Computed values

Gd2Co2Al (Immm) by r2SCAN -> shear modulus of elasticity 31 GPa, Young's modulus 82 GPa
Fe64PtSi63 (Pm-3m) by r2SCAN -> volume per atom 10.2 Å³/atom
CaMg28Cr2SnO32 (Fmm2) by HSE06 -> volume per atom 9.8 Å³/atom
GdV3O9 (C2/c) by r²SCAN+rVV10 -> bulk modulus B 24 GPa
Ni7FeTa16O48 (C2/m) by r²SCAN+U -> ρ 8.38 g/cm^3, energy relative to competing phases 0 meV atom⁻¹
CaGdPt4 (F-43m) by r2SCAN -> shear modulus of elasticity 67 GPa, Young's modulus 177 GPa
Ti2VPd (P4/mmm) by r2SCAN -> maximum local magnetic moment 1.28 Bohr magnetons, magnetisation μ0M 0.00 T, Fermi-level spin polarization magnitude 0.00 %, energetic preference for ferromagnetism over the lowest-lying alternative ordering -17 meV per magnetic atom
(11-20) Nb7Zn6 surface (R-3m) by r2SCAN -> electron work function 4.53 eV